formula & symmetry & system & theory & remark & result \\
\hline
As$_2$Se$_3$ glass & - & reaction Se-Se + H2O → Se-OH + H-Se of one molecule with one Se-Se bond, chosen typical bond 2.36 Å, attacked Se 1×Se + 1×As, leaving Se 1×Se + 1×As at 108° to the bond & r2SCAN on r2SCAN+rVV10 geometries & not checked against measurements; a learned potential made the glass & energy of the molecule beside the bond before it reacts (relative to the free gas and the empty glass) -0.21 eV \\
H-terminated Si$_{0.5}$Ge$_{0.5}$(100)-(2×1) with one H per dimer atom & - & etch step (*Ge)2(*SiH)Ge• + CH3Cl(g) → (*Ge)2(*SiH)GeCl + CH3(g) (the dangling bond taking Cl from CH3Cl), 1.22 nm² slab model & RPBE//r2SCAN+rVV10 & not checked against measurements; one random arrangement of the alloy & adsorption energy before reaction (negative if bound) 0.19 eV; reaction energy (from the separated reactants to the separated products) 0.18 eV; reaction energy (from the separated reactants to the adsorbed products, before desorption) 0.23 eV; desorption energy of the gaseous product -0.04 eV \\
NiCl2(10-14) with one added NiCl2 unit & - & reaction Ni(C2H5)2* → Ni(C2H5)2(g) at the added Ni atom (originally bonded to 4 Cl), 1.44 nm² cell & r2SCAN+rVV10 & not checked against measurements & desorption energy of the etch product 1.56 eV \\
bare W(110) & - & ordered monolayer of the carboxylic acid C7HF5O2 (R-COOH → RCOO* + ½ H2, R = pentafluorophenyl) & BEEF-vdW on rev-vdW-DF2 geometries & not checked against measurements; a small difference, which magnifies errors; at one density or more, a carboxylate has bent over, and binds through its carbon too & reaction energy per added molecule (on going from 2.83 to 3.54 per nm², negative if favourable) -3.1 eV; reaction energy per added molecule (on going from 3.54 to 4.04 per nm², negative if favourable) -2.8 eV \\
clean GaAs(110) under −3.0% biaxial strain & - & reaction PH3(g) → PH2* + H* (dissociative adsorption; PH2 goes to the Ga atom and H to the As atom) at two bonded surface atoms (bare Ga and bare As), lateral cell area of 1.27 nm² & HSE06-D3(BJ)//r2SCAN+rVV10 & not checked against measurements & adsorption energy before reaction (negative if bound) -0.94 eV; reaction energy (from the separated reactants to the product) -0.61 eV \\
interstitial-type O defect near the boundary of non-crystalline HfO$_2$ on non-crystalline InGaZn$_4$O$_7$ & - & 2.4 Å deep in the a-HfO$_2$ layer measured from interface 1, with bonds to 3 Hf and 1 O when charged +2, and to 4 Hf when charged -2 & DFT-r2SCAN & one site in one model; includes a wider rearrangement of the stack; the defect moves or rebonds away from this site; not converged with the cell's size; its depth differs with its charge; the same calculation in HSE06 missed its lab check & effective correlation energy U (charge 0) 2.22 eV \\
Si-Si bond-cleavage reaction of Si(OH)$_3$-SiH$_2$BH$_3$⁻ with OH⁻ in aqueous medium (B-doped Si cluster model) & - & associative pathway, 3 additional explicit waters, etchant concentration 1 mol/L & LC-ωPBE-D3(BJ)/SMD//B3LYP-D4 & this method missed its lab check; continuum solvation is poor at so high a charge & Gibbs energy of the reactant complex relative to the separated reactants (25 °C) 1.3 kJ/mol; Gibbs energy of the first transition state relative to the separated reactants (Si-O forms, 25 °C) 58.9 kJ/mol; Gibbs energy of the intermediate relative to the separated reactants (adduct, 25 °C) 43.9 kJ/mol; Gibbs energy of the second transition state relative to the separated reactants (Si-Si breaks and H transfer, 25 °C) 97.7 kJ/mol; Gibbs energy of the product complex relative to the separated reactants (25 °C) -102.6 kJ/mol \\
bare Ru(0001) & - & band of the antisymmetric Ru-O stretch of O bonded to three Ru (3 modes per cell) at the reacting site after the step RuO4 → RuO3* + O*, 1.0 nm² cell & r2SCAN+rVV10 & the product may have lower forms & mean length of the stretching bonds 1.977 Å; Cartesian force constant between the bond's two atoms (along the bond) 9.2 eV/Å² \\
HfO$_2$ (hafnium oxide) & Pca2$_1$ & N-on-O substitution neighboring a N-on-O substitution, charge -1, spin 1/2, on the O site with 3 Hf at a mean 2.10 Å and the O site with 4 Hf at a mean 2.18 Å, about C1 symmetry, nucleus: O with 3 Hf at 2.02 to 2.16 Å, 2.71 Å from the atom with the most spin & DFT-HSE06 & this charge is never the stable one; the electron may be partly the host's own & principal ¹⁷O hyperfine value (smallest in size) -3.95 MHz; principal ¹⁷O hyperfine value (middle in size) -4.01 MHz; principal ¹⁷O hyperfine value (largest in size) -19.7 MHz; core-polarization part of the isotropic ¹⁷O hyperfine coupling 4.10 MHz \\
SiO2 on 4H-SiC(11-20) & - & C atom (bonded to 4 Si at 1.81 to 1.91 Å; bonded to the added Si; 2.3 Å into the 4H-SiC from the interface) at Si on C's site (charge +2; 2.6 Å into the 4H-SiC from the interface) in a stack & PBEsol ΔSCF on HSE06 geometries & atoms' shifts narrowly missed their lab check; one small model of the interface; includes a wider rearrangement of the stack; atoms move off their sites; not converged with the cell's size & core-level C 1s binding-energy shift (relative to the mean line inside the 4H-SiC without the defect) 0.71 eV; initial-state part of the C 1s shift (relative to the mean line inside the 4H-SiC without the defect) 0.74 eV \\
SiO$_2$ (amorphous, surface OH: 4.1 nm⁻²) & - & band of the bend of OH bonded to Si (mixed with the Si-O stretch of OH bonded to Si; the highest in wavenumber of 3 such; one mode per cell) at the reacting site after the step O-H* + O-MoCl4* → (O)2MoCl3* + HCl (earlier: MoCl5 binds at O-H and loses Cl as HCl), A$_{cell}$ = 1.5 nm² & rev-vdW-DF2 & such values missed their lab check in r2SCAN+rVV10; one small patch, and a learned potential made the glass; another conformer than in r2SCAN+rVV10; the product may have lower forms & harmonic wavenumber 881 cm-1 \\
amorphous InGaZnO_x (In/Ga/Zn molar ratio 1/3/6) & - & O atom (bonded to 2 Ga and 2 Zn; 3.80 Å from the defect) at interstitial H (charge +1; as a hydroxyl; nearest metals Zn at 2.3 Å, Ga at 2.5 Å, Ga at 2.6 Å, Zn at 2.7 Å and Ga at 3.1 Å) & LAK on r2SCAN geometries & such values missed their lab check; a learned potential made the glass & quadrupole coupling C_Q of ¹⁷O -2.14 MHz \\
amorphous InGaZnO_x (In/Ga/Zn molar ratio 1/3/2) & - & O atom (bonded to 1 In, 1 Ga and 1 Zn; 2.35 Å from the defect) at an O vacancy holding one H (charge -1; as H on metal; the missing O was bonded to 2 Ga and 1 Zn; nearest metals Ga at 1.6 Å, Zn at 1.7 Å, Ga at 1.9 Å, Ga at 2.9 Å and Zn at 3.4 Å) & DFT-r2SCAN & such values missed their lab check; a learned potential made the glass; it may ionize in a larger cell; metals trap two of the electrons, and in HSE06 such forms are almost never as stable as charge +1 & quadrupole coupling C_Q of ¹⁷O 5.34 MHz; field-gradient asymmetry η 0.28 \\
InAs (indium arsenide) & F$\bar{4}$3m & cleavage on the (100) plane, cleavage between adjacent In and As planes spaced 1.53 Å apart & DFT-r2SCAN & - & rigid separation energy (at a rigid opening of 1.4 Å) 2.037 J/m²; rigid separation energy (at a rigid opening of 1.9 Å) 2.517 J/m²; rigid separation energy (at a rigid opening of 2.6 Å) 2.800 J/m²; rigid separation energy (at a rigid opening of 3.6 Å) 2.932 J/m² \\
Ga$_3$AlP$_4$ & P$\bar{4}$3m & Ti interstitial defect, atomically ordered alloy & DFT-HSE06 & - & distance from the Ti atom to its nearest neighbour, P (charge +3) 2.39 Å; distance from the Ti atom to its nearest neighbour, Ga (charge +2) 2.60 Å; distance from the Ti atom to its nearest neighbour, Ga (charge +1) 2.57 Å; distance from the Ti atom to its nearest neighbour, Ga (charge 0) 2.54 Å \\
rock salt GaN with Be on 16.7% of the cation sites and Ge on 16.7% of the cation sites & - & stress-free, one quasi-random Ga32Be8Ge8N48 cell & r2SCAN+rVV10 & - & mean Bader charge of Ga 1.76 e; mean Bader charge of Ge 2.13 e; mean Bader charge of Be 1.73 e; mean Bader charge of N -1.82 e \\
(0001) surface of β-Si$_3$N$_4$ with OH and NH coverages of 6.0 and 6.0 nm⁻² & - & N atom (in C11H24N3Zr; bonded to 2 C and Zr; N-C 1.45 Å, N-Zr 2.11 Å) of reacted ZrCp(NMe2)3 (turned into C11H24N3Zr (with H from the slab, on O)), adsorption density 0.67 nm⁻² & HSE06 ΔSCF on r2SCAN+rVV10 geometries & not checked against measurements; the surface is metastable, as it has a lower form; other products may be lower & core-level N 1s binding-energy shift (relative to N bonded to 2 C and Zr in gaseous ZrCp(NMe2)3, a mean over 3 such atoms) -0.20 eV \\
a single Au adatom at an A step (with a square microfacet) of Zr(0001) & - & - & transition-state theory on PBEsol & the same calculation in r2SCAN+rVV10 missed its lab check on barriers; only a scale, as the barrier is under 3 kT & rate per path of hopping on the terrace (400 °C) 8.6e+10 s⁻¹ \\
TaCl$_5$ on a GaN(0001) slab with NH$_2$ on three out of four top Ga atoms and NH$_3$ on the others & - & adsorbed as the whole molecule, 0.95 per square nanometre & r2SCAN+rVV10 & not checked against measurements; the slab has an unscreened polarization field & adsorption energy (negative if bound) -0.70 eV \\
gaseous FeOBr & - & name: bromooxoiron & binary-encounter-Bethe (BEB) theory on G0W0 levels//ωB97X-D3(BJ) & not checked against measurements & total electron-impact ionization cross section at 12 eV 0.274 Å²; total electron-impact ionization cross section at 15 eV 1.52 Å²; total electron-impact ionization cross section at 20 eV 3.46 Å²; total electron-impact ionization cross section at 30 eV 6.04 Å²; total electron-impact ionization cross section at 50 eV 8.25 Å²; total electron-impact ionization cross section at 70 eV 8.83 Å² \\
reaction of GeCl$_3$I with HI to form GeCl$_2$I$_2$ and HCl in the gas phase & - & - & PBE0-D3(BJ)//ωB97X-D3(BJ) & the same calculation in ωB97M-V missed its lab check on activation energies & activation enthalpy at 298 K (from separated reactants, singlet path) 114.3 kJ/mol \\
amorphous In-Ga mixed oxide with a molar In-to-Ga ratio of 2:1 & - & O atom (bonded to 3 In and 1 Ga; 3.01 Å from the defect) at an O vacancy (charge +2; the missing O was bonded to 4 In; nearest metals In at 2.2 Å, In at 2.4 Å, In at 2.6 Å, In at 2.7 Å and In at 3.5 Å) & DFT-r2SCAN & not checked against measurements; a learned potential made the glass; without the cell's charged background, about 0.2 eV higher per unit of positive charge; with the core hole its sign may differ & initial-state O 1s binding-energy shift (relative to its element's mean in the defect-free film) 0.11 eV; initial-state O 1s binding-energy shift (relative to the same atom without the defect) 0.14 eV \\
gas-phase dissociation Mo(C2Me2)(CO)5 → Mo(C2Me2)(CO)4 + CO & - & C2Me2: 2-butyne & B2GP-PLYP-D3(BJ)//ωB97X-D3(BJ) & not checked against measurements & bond dissociation energy at 0 K 1.04 eV \\
Mo (molybdenum) & Im$\bar{3}$m & Cu-O pair (Cu on Mo's site and interstitial O), supercell: 108 sites, separation: 2.66 Å, shared host neighbors: none, Mo neighbors of O: 5 & DFT-r2SCAN & - & shortest O-Mo distance 1.93 Å \\
H-terminated Si(110) except at the reaction site & - & reaction BH3(g) → BH2* + H* (dissociative adsorption) at two bonded surface atoms (bare Si and bare Si), lateral cell area of 1.25 nm² & rev-vdW-DF2//r2SCAN+rVV10 & r2SCAN+rVV10 missed its lab check on barriers; a higher saddle may lie on the way; the saddle covers only a later part of the step; the saddle covers only part of the step & reverse barrier 0.33 eV \\
Cl monomer on Os(0001) & - & - & r2SCAN+rVV10 & - & distance to the nearest Os atom (at its lowest site) 2.50 Å; height above the clean surface's outermost atom (at its lowest site) 1.95 Å; Bader charge (at its lowest site) -0.44 e; magnitude of its Hirshfeld spin moment (at its lowest site) 0.00 μB; energy in the hcp hollow less that in the fcc hollow 0.082 eV \\
amorphous Ga-Zn mixed oxide with a molar Ga-to-Zn ratio of 1:2 & - & O atom (of a hydroxyl; neighbours Ga at 1.90 Å (which has 4 O), Ga at 2.24 Å (5 O), Zn at 2.28 Å (4 O); H at 0.979 Å; 0.98 Å from the defect) at interstitial H (charge +1; as a hydroxyl; nearest metals Ga at 2.4 Å, Zn at 2.5 Å, Zn at 2.5 Å, Zn at 2.7 Å and Zn at 2.7 Å) & r2SCAN ΔSCF & a learned potential made the glass; includes a lasting rearrangement of the glass; without the cell's charged background, about 0.2 eV higher per unit of positive charge & core-level O 1s binding-energy shift (relative to its element's mean in the defect-free film) 1.36 eV \\
ligand-exchange intermediate for RhCl(CO)$_2$(g) + BBr$_3$(g) → RhBr(CO)$_2$(g) + BBr$_2$Cl(g) & - & singlet spin state, old bonds retained alongside the new & r2SCAN-D4//ωB97X-D3(BJ) & not checked against measurements & enthalpy at 298 K relative to the separated reactants -109.9 kJ/mol \\
wurtzite AlN & P63mc & Ge on Al's site next to a vacancy of Al, charge 0, spin 1, about C1 symmetry, nucleus: Al with 4 N at 1.87 to 1.91 Å, 4.6 Å from the atom with the most spin & DD-PBE0 on HSE06 geometries & the isotropic part lacks core polarization & isotropic ²⁷Al hyperfine coupling a -13.9 MHz; axial ²⁷Al hyperfine coupling b (A∥ = a + 2b) 0.52 MHz \\
short-circuited Mo(110)/Hf$_{0.5}$Zr$_{0.5}$O$_2$(001)/Mo(110) capacitor with a polar Pca2_1 film & - & 8 cation planes thick, ordered alloy, bcc Mo strained to fit the film, abrupt single-domain model, polarization counted from cubic fluorite, with V in place of all the outermost cations and 1/2 O added for each outermost cation at its top interface, polarized away from the top interface, planes counted from the interface that the polarization points away from & r2SCAN+rVV10 & not checked against measurements & mean cation Bader charge in cation plane 1 2.01 e; mean cation Bader charge in cation plane 2 2.66 e; mean cation Bader charge in cation plane 3 2.67 e; mean cation Bader charge in cation plane 4 2.67 e; mean cation Bader charge in cation plane 5 2.67 e; mean cation Bader charge in cation plane 6 2.67 e \\
entrance-channel complex of the gas-phase GaHF$_2$ + AlH$_3$ → GaH$_2$F + AlH$_2$F exchange reaction & - & singlet spin state & PBE0-D3(BJ)//ωB97X-D3(BJ) & not checked against measurements & enthalpy at 298 K relative to the separated reactants -90.6 kJ/mol \\
N on O's site near the interface of SiO2 on the polar faces of GaN & - & 1.3 Å into the amorphous SiO2 from interface 1, the Ga face, (0001), of GaN against SiO2, at a site bonded to 1 Ga + 1 Si & DFT-HSE06 & one site in one model; a metastable level; includes a wider rearrangement of the stack; not converged with the cell's size; this method missed its lab check; includes rebonding & vertical level above valence band of GaN (charge +2 to +3) -0.38 eV; relaxation energy after the vertical transition (charge +2 to +3) 1.94 eV; mass-weighted displacement ΔQ between the charge states (+3/+2) 9.2 amu^½ Å \\